Computed values

When monoclinic Ba8PdGa2 (space group C2/m, no. 12) is calculated with r2SCAN, the electrons per atom (filled shells, Ba 5p) is 6.0, the band centre from the Fermi level (filled shells, Ba 5p) is -14.39 eV, the electrons per atom (filled shells, Pd 4d) is 9.7, the band centre from the Fermi level (filled shells, Pd 4d) is -2.46 eV, the electrons per atom (filled shells, Ga 4s) is 1.7 and the band centre from the Fermi level (filled shells, Ga 4s) is -5.36 eV.

We ran r2SCAN+U on monoclinic Ba2FeScO5 (space group P21/m, no. 11) and found that its field gradient Vzz (Fe) is -5.59 ×10²¹ V/m², its field gradient's asymmetry (Fe) is 0.31, its field gradient Vzz (Sc) is 4.92 ×10²¹ V/m², its field gradient's asymmetry (Sc) is 0.08, its quadrupole coupling size (Sc) is 26.2 MHz and its highest NQR line (Sc) is 5.60 MHz.